Relaxed structures from a DFT study of a Si dangling bond (backed by two Si and one O) near the interface of HfO2/SiO2 on Si(001) (model 2)

They can include metastable forms and reference structures, such as a clean host or a free molecule. Learned potentials proposed many of the starting structures, and made any amorphous part.

A reaction's end (H6Hf33NO130Si122, net moment 1 μB), relaxed in r2SCAN:
292
Lattice="10.8885 0 0 0 10.8885 0 -0.2638 -0.329 39.0348" pbc="T T T"
O 7.947 7.983 0.187
O 2.74 8.063 0.241
O 2.66 2.573 0.341
Si 7.35 1.625 0.632
Si 1.649 6.889 0.585
Si 9.019 9.173 0.553
Si 1.569 1.422 0.732
Si 8.967 3.436 0.717
Si 6.836 6.878 0.674
Si 3.841 9.185 0.733
Si 3.742 3.709 0.789
Si 10.774 8.018 1.729
Si 5.458 2.52 1.85
Si 8.023 5.235 1.906
Si 10.766 2.529 1.954
Si 2.666 10.723 2.033
Si 8.088 10.756 2.036
Si 2.615 5.31 2.06
Si 5.363 8.03 2.076
Si 9.458 6.635 3.198
Si 4.086 1.201 3.309
Si 1.203 3.94 3.338
Si 6.689 3.914 3.321
Si 1.214 9.335 3.259
Si 9.513 1.146 3.387
Si 4.017 6.627 3.4
Si 6.694 9.432 3.396
Si 2.658 2.573 4.632
Si 8.108 8.001 4.627
Si 8.092 2.551 4.662
Si 5.359 5.249 4.728
Si 10.757 5.31 4.678
Si 2.598 8.006 4.661
Si 10.836 10.675 4.725
Si 5.342 10.751 4.762
Si 1.32 1.192 6.02
Si 9.422 3.925 6.042
Si 1.259 6.646 6.036
Si 6.742 6.643 6.021
Si 6.736 1.221 6.066
Si 3.981 3.91 6.07
Si 9.441 9.337 6.058
Si 3.955 9.36 6.054
Si 5.374 2.57 7.423
Si 10.823 2.556 7.366
Si 2.619 5.292 7.404
Si 8.073 5.286 7.406
Si 5.348 7.988 7.379
Si 10.803 7.987 7.417
Si 2.63 10.728 7.423
Si 8.078 10.72 7.405
Si 9.453 1.206 8.742
Si 6.711 9.339 8.748
Si 4.014 1.192 8.756
Si 1.269 3.921 8.757
Si 6.725 3.944 8.794
Si 3.987 6.645 8.777
Si 9.435 6.633 8.769
Si 1.266 9.356 8.777
Si 2.666 2.575 10.085
Si 8.137 2.597 10.122
Si 5.346 5.29 10.145
Si 10.781 5.267 10.115
Si 2.636 8.017 10.148
Si 8.071 7.986 10.12
Si 5.357 10.702 10.093
Si 10.752 10.691 10.106
Si 1.263 1.193 11.353
Si 6.752 1.187 11.384
Si 4.01 3.907 11.503
Si 1.228 6.635 11.466
Si 6.722 6.643 11.51
Si 9.392 9.344 11.517
Si 4.017 9.381 11.511
Si 9.467 3.958 11.564
Si 2.594 -0.098 12.743
Si 0.03 2.542 12.779
Si 5.441 2.505 12.76
Si 2.6 5.28 12.787
Si 8.015 10.74 12.82
Si 8.044 5.296 12.931
Si 10.722 7.949 12.858
Si 5.408 8.041 12.871
Si 9.455 1.233 14.064
Si 3.968 1.256 14.091
Si 3.997 6.63 14.105
Si 1.293 9.347 14.069
Si 1.381 3.848 14.221
Si 6.72 3.816 14.252
Si 6.658 9.487 14.321
Si 9.34 6.691 14.37
Si 4.957 4.907 15.326
Si 10.567 10.49 15.252
Si 3.393 3.134 15.396
Si 10.542 4.922 15.367
Si 2.821 8.176 15.375
Si 8.373 2.678 15.539
Si 4.875 10.545 15.532
Si 8.268 8.458 15.683
O 9.451 3.839 15.946
O 3.852 9.321 15.949
O 9.522 9.498 16.03
H 1.17 1.058 16.637
O 0.459 5.343 16.707
H 5.277 5.264 16.74
O 2.066 7.517 16.666
N 0.416 0.401 16.842
O 8.107 1.861 16.947
O 5.069 0.412 16.987
O 3.744 2.696 16.99
O 7.569 8.328 17.185
H 10.58 0.919 17.345
Si 1.183 6.486 17.521
H 0.787 10.579 17.476
Si 4.645 1.698 17.89
O 0.004 7.352 18.213
Si 7.596 1.465 18.438
O 2.131 5.651 18.549
O 7.553 10.717 18.522
O 6.085 2.098 18.58
Si 7.578 9.101 18.614
O 3.593 1.491 19.146
O 3.885 7.461 19.104
O 8.913 8.644 19.42
O 4.2 9.979 19.431
O 8.659 2.026 19.541
O 6.342 8.518 19.524
Si 10.343 7.902 19.615
Si 3.068 6.204 19.725
Si 4.77 8.551 19.904
Si 3.653 0.346 20.258
O 4.178 5.186 20.271
O 0.589 8.79 20.285
O 10.465 3.817 20.574
O 9.956 6.606 20.577
Si 9.649 2.41 20.812
O 6.788 5.803 20.795
O 2.23 -0.105 20.95
O 2.018 6.582 20.934
O 10.745 1.164 20.974
Si 5.416 5.127 21.31
O 4.581 0.714 21.512
O 4.27 8.383 21.459
O 5.563 3.575 21.695
Hf 8.263 6.711 21.729
Hf 1.953 8.522 21.747
O 6.984 10.48 21.717
Hf 0.255 5.257 21.838
Si 1.018 0.561 21.925
O 8.782 2.45 22.189
O 9.122 8.651 22.226
Si 5.706 0.24 22.529
O 6.841 7.98 22.666
Si 7.728 9.38 22.665
O 0.672 10.036 22.695
O 9.211 5.451 22.837
O 5.083 5.78 22.818
O 1.663 1.604 22.927
O 0.574 7.383 22.99
O 0.011 3.723 23.068
O 2.048 5.044 23.14
O 6.112 1.509 23.464
Hf 5.415 3.525 23.636
Hf 4.932 7.733 23.642
O 2.927 8.22 23.551
O 5.415 10.008 23.701
Hf 9.132 3.342 23.933
O 8.188 10.101 24.041
Hf 1.637 3.213 24.135
Hf 10.367 8.894 24.06
O 3.691 2.783 24.317
O 7.213 4 24.278
Hf 1.961 6.585 24.489
O 8.952 7.753 25.001
Hf 6.712 0.379 25.229
O -0.109 2.429 25.217
O 3.824 6.549 25.185
O 8.283 1.869 25.273
O 6.157 7.508 25.303
O 0.65 5.24 25.355
O 0.103 10.281 25.432
O 0.661 7.849 25.636
O 5.221 4.343 25.864
O 9.107 4.493 25.925
O 5.846 1.931 26.145
Hf 9.973 6.354 26.134
O 2.069 3.366 26.151
Hf 9.822 0.845 26.291
Hf 3.923 2.68 26.431
Hf 7.183 3.591 26.4
Hf 7.481 8.548 26.497
O 5.736 10.014 26.45
O 8.235 10.471 26.534
Hf 5.169 6.258 26.761
Hf 0.242 3.722 27.034
O 3.315 0.884 27.19
Hf 1.235 9.464 27.176
O 3.107 8.719 27.286
O 6.858 5.227 27.529
O 8.95 7.535 27.506
O 9.736 2.341 27.684
O 0.057 0.062 27.895
O -0.146 5.569 27.873
O 6.227 7.752 27.874
Hf 4.525 10.063 28.144
O 3.818 6.102 28.237
O 7.249 2.786 28.301
O 3.863 3.376 28.337
O 1.125 2.695 28.522
O 0.754 8.064 28.505
O 6.466 10.062 29.099
Hf 2.836 1.715 29.152
Hf 2.73 7.608 29.241
O 2.361 10.225 29.175
Hf 9.926 7.127 29.31
O 4.645 0.824 29.369
Hf 10.484 1.38 29.451
Hf 7.172 4.479 29.525
O 8.611 0.717 29.61
Hf 6.616 1.256 29.561
O 8.884 5.43 29.741
O 4.418 8.565 29.67
Hf 6.368 8.073 29.937
Hf 4.107 4.655 30.002
O 5.904 5.98 29.991
O 8.511 8.374 30.107
O 5.673 3.155 30.263
O 1.429 1.236 30.517
O 2.693 5.952 30.5
O 2.907 3.162 30.819
O 10.49 10.417 30.788
O 10.466 2.84 31.042
O -0.161 6.444 31.01
O 1.863 8.205 31.045
Hf 1.622 10.175 31.181
Hf 8.512 10.284 31.24
O 7.852 3.802 31.372
O 7.037 1.092 31.497
Hf 9.7 4.716 31.573
O 6.748 9.211 31.678
Hf 1.363 2.699 32.029
O 3.376 10.407 32.038
O 4.934 4.688 32.137
Hf 1.562 6.522 32.243
Hf 6.16 2.845 32.324
O 0.812 4.577 32.474
O 5.431 7.376 32.529
O 1.111 0.706 32.912
O 4.741 1.572 32.916
Si 4.763 5.982 33.13
Si 6.182 8.706 33.123
O 8.852 10.328 33.211
Si 4.19 0.113 33.29
O 9.01 5.392 33.276
O 3.205 6.263 33.336
O 0.598 7.612 33.578
O 5.26 9.866 33.764
O 7.408 8.409 34.146
O 6.599 3.334 34.173
Si 1.657 0.902 34.426
O 1.583 2.602 34.369
O 5.631 5.769 34.464
O 3.145 0.327 34.552
Si 8.55 9.523 34.586
Si 9.254 5.154 34.845
O 10.196 3.816 34.986
Si 0.055 7.65 35.085
Si 6.416 4.553 35.196
O 9.921 8.904 35.21
Si 0.805 3.565 35.519
O 10.058 6.366 35.512
O 0.747 0.389 35.641
O 1.641 4.901 35.742
O 7.89 4.999 35.687
O 7.897 10.381 35.813
O 1.35 7.547 36.092
O 5.496 4.262 36.488
Si 1.941 6.167 36.736
O 0.733 2.662 36.855
O 3.558 6.178 36.917
Si 0.224 1.124 37.002
O 9.512 1.078 37.084
Si 8.342 -0.03 37.292
Si 4.69 5.181 37.543
O 7.113 0.669 38.109
O 1.155 5.879 38.14
O 8.987 9.638 38.167
O 0.847 0.451 38.323
H 9.08 3.494 38.366
O 5.761 6.054 38.382
O 3.933 4.106 38.456
H 4.209 9.452 38.562

A reaction's end (H6Hf33NO130Si122, net moment 1 μB), relaxed in r2SCAN:
292
Lattice="10.8885 0 0 0 10.8885 0 -0.2638 -0.329 39.0348" pbc="T T T"
O 7.95 7.981 0.181
O 2.742 8.061 0.238
O 2.663 2.569 0.337
Si 9.022 9.171 0.543
Si 7.351 1.623 0.624
Si 1.651 6.886 0.576
Si 1.571 1.418 0.723
Si 8.97 3.433 0.706
Si 6.838 6.875 0.665
Si 3.844 9.183 0.723
Si 3.744 3.707 0.781
Si 10.776 8.016 1.718
Si 5.46 2.518 1.84
Si 10.768 2.527 1.945
Si 8.025 5.232 1.895
Si 2.669 10.721 2.023
Si 8.091 10.754 2.027
Si 2.617 5.307 2.052
Si 5.366 8.027 2.067
Si 9.46 6.633 3.187
Si 1.217 9.331 3.248
Si 4.089 1.199 3.298
Si 1.204 3.937 3.329
Si 6.691 3.912 3.31
Si 9.515 1.143 3.377
Si 4.019 6.624 3.389
Si 6.696 9.429 3.386
Si 2.66 2.569 4.622
Si 8.111 7.998 4.616
Si 8.094 2.548 4.65
Si 5.361 5.246 4.716
Si 10.759 5.308 4.668
Si 2.601 8.003 4.65
Si 10.839 10.67 4.714
Si 5.345 10.749 4.751
Si 1.323 1.186 6.008
Si 9.425 3.922 6.029
Si 1.262 6.642 6.025
Si 6.745 6.639 6.008
Si 9.445 9.333 6.047
Si 3.958 9.356 6.041
Si 6.739 1.218 6.055
Si 3.984 3.906 6.058
Si 10.824 2.548 7.352
Si 5.376 2.567 7.413
Si 2.622 5.288 7.394
Si 8.076 5.283 7.394
Si 5.352 7.985 7.366
Si 10.807 7.984 7.408
Si 2.633 10.724 7.414
Si 8.081 10.717 7.394
Si 4.017 1.188 8.747
Si 9.456 1.202 8.734
Si 1.271 3.912 8.741
Si 6.713 9.338 8.736
Si 6.728 3.941 8.782
Si 3.991 6.644 8.763
Si 9.439 6.628 8.758
Si 1.266 9.356 8.771
Si 2.66 2.563 10.081
Si 8.136 2.59 10.118
Si 5.351 5.292 10.137
Si 10.782 5.256 10.106
Si 2.639 8.012 10.144
Si 8.076 7.987 10.112
Si 5.364 10.701 10.091
Si 10.757 10.694 10.108
Si 1.265 1.189 11.37
Si 6.764 1.176 11.391
Si 4.012 3.901 11.484
Si 1.229 6.623 11.454
Si 6.73 6.644 11.501
Si 9.398 9.34 11.514
Si 4.02 9.381 11.506
Si 9.472 3.945 11.559
Si 0.017 2.523 12.813
Si 5.439 2.497 12.765
Si 2.6 5.276 12.792
Si 8.038 10.75 12.848
Si 2.585 10.772 12.768
Si 8.048 5.297 12.93
Si 10.742 7.941 12.86
Si 5.421 8.042 12.874
Si 9.497 1.188 14.132
Si 3.959 1.26 14.1
Si 4.007 6.628 14.099
Si 1.257 9.355 14.098
Si 6.721 3.817 14.245
Si 1.366 3.857 14.236
Si 6.663 9.491 14.329
Si 9.342 6.697 14.366
Si 4.951 4.897 15.329
Si 3.374 3.121 15.438
Si 10.536 4.937 15.388
Si 2.81 8.172 15.369
Si 8.373 2.667 15.546
Si 10.683 10.561 15.452
Si 4.87 10.553 15.551
Si 8.289 8.482 15.699
O 9.424 3.862 15.923
O 3.862 9.309 15.92
O 9.541 9.492 16
N 0.66 0.452 16.7
O 0.441 5.348 16.733
H 5.257 5.251 16.745
O 2.091 7.479 16.657
O 5.047 0.41 17.004
O 8.052 1.898 16.953
O 3.786 2.725 17.011
H 1.364 -0.04 17.231
H 0.274 1.217 17.236
O 7.575 8.337 17.189
Si 1.186 6.49 17.537
Si 4.643 1.697 17.92
O 0.018 7.373 18.218
H 0.683 2.974 18.279
Si 7.601 1.468 18.453
O 7.559 10.721 18.525
O 6.079 2.079 18.616
O 2.128 5.649 18.563
Si 7.582 9.108 18.622
O 3.887 7.459 19.108
O 3.582 1.499 19.164
O 8.9 8.625 19.443
O 4.184 9.981 19.435
O 6.335 8.53 19.52
O 8.65 2.041 19.557
Si 10.35 7.916 19.621
Si 3.071 6.205 19.736
Si 4.765 8.557 19.906
Si 3.642 0.347 20.268
O 4.18 5.183 20.275
O 0.586 8.792 20.313
O 10.469 3.821 20.587
O 9.97 6.608 20.575
Si 9.649 2.412 20.818
O 6.789 5.809 20.789
O 2.024 6.586 20.945
O 2.229 -0.106 20.972
O 10.736 1.164 21
Si 5.421 5.128 21.31
O 4.583 0.712 21.515
O 4.271 8.386 21.462
O 5.573 3.577 21.697
Hf 8.269 6.721 21.714
O 6.99 10.486 21.725
Hf 0.257 5.265 21.844
Hf 1.956 8.53 21.756
Si 1.014 0.563 21.939
O 8.781 2.46 22.197
O 9.126 8.656 22.238
Si 5.707 0.243 22.534
O 6.843 7.982 22.663
Si 7.729 9.382 22.672
O 0.673 10.039 22.714
O 9.207 5.463 22.832
O 5.088 5.779 22.819
O 1.662 1.608 22.939
O 0.577 7.384 23.001
O 0.01 3.738 23.083
O 2.053 5.048 23.149
O 6.109 1.512 23.472
Hf 5.417 3.533 23.636
Hf 4.936 7.735 23.643
O 2.932 8.222 23.561
O 5.416 10.009 23.704
Hf 9.13 3.347 23.937
Hf 1.637 3.217 24.141
Hf 10.371 8.893 24.065
O 8.181 10.096 24.055
O 3.694 2.79 24.322
O 7.211 4.004 24.286
Hf 1.965 6.586 24.496
O 8.954 7.753 25.009
Hf 6.711 0.381 25.234
O -0.109 2.431 25.223
O 3.829 6.547 25.189
O 8.282 1.872 25.277
O 6.16 7.51 25.305
O 0.655 5.244 25.367
O 0.101 10.281 25.44
O 0.664 7.851 25.646
O 5.224 4.344 25.873
O 9.109 4.496 25.932
Hf 9.975 6.356 26.14
O 5.848 1.93 26.159
O 2.069 3.363 26.158
Hf 9.822 0.847 26.295
Hf 3.925 2.683 26.433
Hf 7.184 3.592 26.405
Hf 7.487 8.551 26.494
O 5.736 10.014 26.453
O 8.234 10.476 26.544
Hf 5.173 6.26 26.763
Hf 0.242 3.724 27.038
O 3.316 0.886 27.195
Hf 1.235 9.464 27.178
O 3.108 8.721 27.289
O 6.86 5.228 27.535
O 8.953 7.539 27.512
O 9.737 2.343 27.69
O 0.06 0.064 27.9
O -0.146 5.57 27.882
O 6.233 7.753 27.874
Hf 4.525 10.066 28.145
O 3.822 6.105 28.241
O 7.253 2.788 28.309
O 3.863 3.378 28.34
O 1.125 2.699 28.528
O 0.757 8.065 28.512
O 6.469 10.065 29.102
Hf 2.837 1.718 29.153
Hf 2.733 7.611 29.244
O 2.364 10.224 29.18
Hf 9.93 7.127 29.313
O 4.646 0.826 29.373
Hf 10.486 1.382 29.453
Hf 7.173 4.482 29.529
O 8.612 0.719 29.616
Hf 6.617 1.257 29.563
O 8.884 5.433 29.748
O 4.421 8.567 29.672
Hf 6.372 8.075 29.933
Hf 4.109 4.658 30.003
O 5.905 5.983 29.997
O 8.515 8.376 30.11
O 5.673 3.157 30.267
O 1.43 1.237 30.519
O 2.695 5.953 30.505
O 2.908 3.165 30.822
O 10.492 10.415 30.791
O 10.467 2.843 31.045
O -0.16 6.444 31.016
O 1.867 8.205 31.05
Hf 1.625 10.175 31.18
Hf 8.514 10.28 31.236
O 7.853 3.803 31.378
O 7.033 1.092 31.5
Hf 9.7 4.716 31.577
O 6.748 9.206 31.681
Hf 1.365 2.701 32.029
O 3.378 10.408 32.042
O 4.935 4.689 32.143
Hf 1.564 6.521 32.244
Hf 6.16 2.844 32.324
O 0.812 4.577 32.48
O 5.422 7.378 32.544
O 1.112 0.707 32.912
O 4.738 1.577 32.924
Si 4.76 5.981 33.137
Si 6.18 8.707 33.125
O 8.855 10.325 33.209
Si 4.191 0.115 33.293
O 9.01 5.393 33.282
O 3.201 6.255 33.347
O 0.596 7.611 33.58
O 5.265 9.871 33.767
O 7.407 8.408 34.149
O 6.607 3.33 34.175
Si 1.658 0.9 34.425
O 1.585 2.6 34.373
O 5.63 5.764 34.471
O 3.144 0.324 34.557
Si 8.551 9.52 34.582
Si 9.254 5.153 34.849
O 10.195 3.814 34.992
Si 0.053 7.648 35.085
Si 6.42 4.549 35.195
O 9.919 8.901 35.215
Si 0.806 3.562 35.518
O 10.061 6.363 35.519
O 0.743 0.387 35.638
O 1.644 4.898 35.741
O 7.891 4.998 35.693
O 7.898 10.383 35.808
O 1.35 7.547 36.093
O 5.5 4.254 36.489
Si 1.943 6.166 36.729
O 0.736 2.66 36.857
O 3.56 6.178 36.913
Si 0.224 1.123 36.997
O 9.512 1.081 37.088
Si 8.343 -0.03 37.285
Si 4.691 5.179 37.534
O 7.112 0.666 38.104
O 1.158 5.874 38.135
O 8.989 9.638 38.161
O 0.847 0.447 38.318
H 9.083 3.494 38.356
O 5.761 6.053 38.376
O 3.932 4.108 38.452
H 4.211 9.449 38.551

A reaction's end (H6Hf33NO130Si122, net moment 1 μB), relaxed in r2SCAN:
292
Lattice="10.8885 0 0 0 10.8885 0 -0.2638 -0.329 39.0348" pbc="T T T"
O 7.948 7.987 0.18
O 2.74 8.067 0.237
O 2.66 2.575 0.336
Si 9.02 9.177 0.541
Si 7.349 1.629 0.62
Si 1.65 6.891 0.573
Si 1.569 1.424 0.722
Si 8.968 3.44 0.702
Si 6.836 6.881 0.661
Si 3.842 9.19 0.72
Si 3.741 3.712 0.78
Si 10.774 8.022 1.715
Si 5.459 2.524 1.837
Si 10.765 2.534 1.942
Si 8.023 5.238 1.892
Si 2.668 10.727 2.022
Si 8.088 10.76 2.024
Si 2.615 5.313 2.051
Si 5.364 8.034 2.063
Si 9.459 6.64 3.183
Si 1.215 9.338 3.244
Si 4.087 1.206 3.296
Si 1.202 3.944 3.326
Si 6.689 3.918 3.306
Si 9.513 1.151 3.373
Si 4.018 6.631 3.386
Si 6.694 9.437 3.383
Si 2.658 2.577 4.618
Si 8.092 2.555 4.646
Si 2.599 8.011 4.646
Si 8.109 8.005 4.612
Si 5.36 5.254 4.712
Si 10.757 5.316 4.665
Si 10.836 10.678 4.708
Si 5.343 10.757 4.748
Si 1.319 1.193 6.002
Si 9.423 3.93 6.025
Si 6.743 6.647 6.004
Si 1.26 6.651 6.022
Si 9.443 9.341 6.043
Si 3.956 9.364 6.038
Si 6.738 1.226 6.051
Si 3.982 3.915 6.054
Si 10.823 2.556 7.347
Si 5.376 2.576 7.409
Si 2.622 5.298 7.39
Si 8.074 5.291 7.39
Si 5.35 7.993 7.363
Si 10.806 7.993 7.404
Si 2.628 10.731 7.407
Si 8.081 10.726 7.39
Si 4.012 1.197 8.736
Si 9.454 1.211 8.73
Si 1.27 3.921 8.734
Si 6.712 9.347 8.732
Si 6.727 3.951 8.779
Si 9.436 6.638 8.753
Si 3.991 6.653 8.762
Si 1.265 9.364 8.768
Si 2.663 2.576 10.072
Si 8.133 2.599 10.115
Si 5.352 5.303 10.136
Si 10.781 5.265 10.098
Si 2.638 8.02 10.143
Si 8.074 7.995 10.109
Si 5.356 10.709 10.079
Si 10.758 10.703 10.103
Si 1.27 1.2 11.358
Si 6.748 1.188 11.377
Si 1.228 6.628 11.45
Si 4.013 3.912 11.482
Si 6.729 6.655 11.504
Si 4.022 9.389 11.504
Si 9.396 9.351 11.507
Si 9.471 3.958 11.554
Si 2.596 -0.094 12.759
Si 0.028 2.541 12.796
Si 5.44 2.512 12.765
Si 2.602 5.285 12.791
Si 8.018 10.755 12.826
Si 8.049 5.308 12.931
Si 10.74 7.951 12.852
Si 5.42 8.053 12.879
Si 9.476 1.213 14.08
Si 3.969 1.271 14.106
Si 4.003 6.638 14.104
Si 1.272 9.367 14.075
Si 1.371 3.864 14.236
Si 6.725 3.826 14.251
Si 6.662 9.507 14.333
Si 9.348 6.708 14.365
Si 4.959 4.913 15.333
Si 3.389 3.133 15.447
Si 10.544 4.948 15.386
Si 2.81 8.189 15.374
Si 10.645 10.567 15.365
Si 8.388 2.672 15.541
Si 4.874 10.57 15.57
Si 8.285 8.488 15.699
O 9.429 3.875 15.913
O 3.866 9.32 15.921
O 9.545 9.501 15.997
H 5.263 5.267 16.75
O 0.459 5.359 16.723
O 2.072 7.517 16.665
O 8.097 1.871 16.933
O 5.049 0.427 17.02
O 3.784 2.725 17.018
O 7.579 8.342 17.187
H 1.468 0.437 17.431
Si 1.193 6.496 17.542
Si 4.668 1.723 17.942
H 1.626 9.769 17.896
O 0.024 7.365 18.238
N 1.555 10.72 18.241
Si 7.633 1.47 18.438
O 7.56 10.722 18.522
O 6.13 2.121 18.574
O 2.151 5.662 18.552
Si 7.584 9.109 18.627
H 0.685 -0.104 18.758
O 3.872 7.496 19.113
O 3.678 1.584 19.236
O 8.913 8.639 19.431
O 4.248 10.011 19.448
O 8.685 2.03 19.545
O 6.348 8.511 19.521
Si 10.342 7.904 19.639
Si 3.076 6.225 19.737
Si 4.777 8.572 19.918
Si 3.623 0.355 20.252
O 4.194 5.21 20.268
O 0.571 8.786 20.336
O 10.488 3.816 20.588
O 9.953 6.599 20.586
Si 9.672 2.406 20.815
O 6.799 5.797 20.804
O 2.022 6.591 20.943
O 2.249 -0.131 21.03
O -0.126 1.157 20.996
Si 5.421 5.131 21.317
O 4.555 0.697 21.534
O 4.279 8.383 21.47
O 5.557 3.576 21.697
Hf 8.265 6.707 21.745
O 6.976 10.475 21.725
Hf 1.96 8.537 21.767
Hf 0.262 5.259 21.85
Si 1.023 0.555 21.962
O 8.797 2.449 22.19
O 9.119 8.649 22.235
Si 5.69 0.233 22.532
O 6.841 7.976 22.676
Si 7.724 9.379 22.672
O 0.66 10.034 22.73
O 5.087 5.781 22.825
O 9.212 5.446 22.853
O 1.654 1.601 22.968
O 0.572 7.381 23.008
O 0.014 3.73 23.086
O 2.052 5.048 23.152
O 6.108 1.502 23.468
Hf 5.417 3.513 23.635
Hf 4.933 7.731 23.649
O 2.929 8.221 23.568
O 5.42 10.003 23.716
Hf 9.131 3.338 23.934
Hf 10.361 8.889 24.069
O 8.188 10.095 24.05
Hf 1.637 3.219 24.153
O 3.69 2.788 24.328
O 7.21 3.995 24.283
Hf 1.961 6.585 24.502
O 8.945 7.744 25.011
Hf 6.708 0.371 25.231
O -0.112 2.429 25.231
O 3.824 6.543 25.195
O 8.28 1.864 25.277
O 6.156 7.502 25.312
O 0.653 5.237 25.37
O 0.096 10.274 25.447
O 0.656 7.845 25.653
O 5.224 4.337 25.876
O 9.106 4.488 25.934
Hf 9.97 6.348 26.141
O 5.845 1.923 26.153
O 2.068 3.36 26.169
Hf 9.818 0.842 26.298
Hf 3.925 2.678 26.437
Hf 7.183 3.584 26.404
Hf 7.482 8.544 26.501
O 5.734 10.009 26.459
O 8.232 10.468 26.543
Hf 5.171 6.252 26.765
Hf 0.238 3.718 27.043
O 3.316 0.881 27.199
Hf 1.228 9.457 27.181
O 3.103 8.716 27.294
O 6.86 5.221 27.538
O 8.951 7.533 27.514
O 9.732 2.337 27.695
O 0.056 0.058 27.905
O -0.151 5.565 27.884
O 6.23 7.745 27.88
Hf 4.522 10.061 28.148
O 3.819 6.099 28.245
O 7.246 2.78 28.309
O 3.863 3.372 28.345
O 1.121 2.693 28.533
O 0.754 8.059 28.517
O 6.466 10.059 29.106
Hf 2.834 1.712 29.157
Hf 2.73 7.605 29.246
O 2.361 10.221 29.185
Hf 9.927 7.121 29.314
O 4.643 0.82 29.378
Hf 10.483 1.376 29.456
Hf 7.171 4.475 29.53
O 8.609 0.713 29.619
Hf 6.614 1.251 29.566
O 4.417 8.562 29.676
O 8.881 5.426 29.752
Hf 6.368 8.068 29.936
Hf 4.107 4.653 30.006
O 5.903 5.975 30
O 8.511 8.369 30.113
O 5.67 3.152 30.271
O 1.427 1.232 30.523
O 2.692 5.947 30.508
O 2.906 3.16 30.826
O 10.49 10.409 30.794
O 10.464 2.839 31.048
O -0.163 6.438 31.018
O 1.865 8.2 31.054
Hf 1.623 10.17 31.182
Hf 8.511 10.273 31.236
O 7.85 3.798 31.381
O 7.03 1.087 31.503
Hf 9.696 4.711 31.579
O 6.745 9.202 31.684
Hf 1.362 2.697 32.031
O 3.374 10.404 32.047
O 4.932 4.684 32.147
Hf 1.561 6.516 32.245
Hf 6.158 2.839 32.326
O 0.809 4.572 32.485
O 5.419 7.373 32.547
O 1.108 0.704 32.916
O 4.736 1.572 32.93
Si 4.756 5.976 33.14
Si 6.176 8.703 33.128
O 8.853 10.321 33.21
Si 4.188 0.111 33.297
O 9.007 5.391 33.285
O 3.198 6.251 33.351
O 0.592 7.609 33.58
O 5.261 9.866 33.772
O 6.606 3.326 34.178
O 7.403 8.405 34.153
Si 1.656 0.898 34.427
O 1.584 2.598 34.376
O 5.627 5.761 34.475
O 3.141 0.32 34.562
Si 8.548 9.518 34.582
Si 9.252 5.151 34.851
O 10.194 3.813 34.995
Si 0.05 7.647 35.084
Si 6.419 4.546 35.196
O 9.915 8.899 35.218
Si 0.806 3.562 35.518
O 10.06 6.361 35.521
O 0.74 0.387 35.642
O 1.644 4.898 35.742
O 7.89 4.996 35.696
O 7.896 10.385 35.807
O 1.348 7.548 36.092
O 5.5 4.253 36.493
Si 1.942 6.168 36.725
O 0.735 2.662 36.859
O 3.559 6.181 36.91
Si 0.221 1.126 36.998
O 9.509 1.086 37.089
Si 8.34 -0.025 37.282
Si 4.69 5.183 37.531
O 7.109 0.671 38.102
O 1.159 5.878 38.134
O 8.986 9.644 38.16
O 0.843 0.449 38.32
H 9.081 3.501 38.352
O 5.759 6.058 38.374
O 3.929 4.115 38.453
H 4.208 9.456 38.548
